DFT results

- gaseous HCl, name: hydrogen chloride: PBE0-D3(BJ)//ωB97X-D3(BJ) vertical ionization energy 12.64 eV